Calculated properties

DFT (r2SCAN) run on ordered Mg0.8Hg0.2S in #87 finished: density = 4.12 g/cm³, energy above competing phases = 70 meV/atom, cohesive energy = 3.53 eV/atom
r²SCAN+rVV10 run on CdCsN3O6 in #146 finished: energy of formation = -0.77 eV per atom
r²SCAN+rVV10 run on AuLa4Te3 in #65 finished: energy of formation = -1.58 eV per atom
DFT (r2SCAN) run on hcp Hf in P63/mmc, (0001) surface finished: work function = 4.47 eV [measured: Hf (P63/mmc): work function 3.6 eV (Richardson value, thermionic emission)]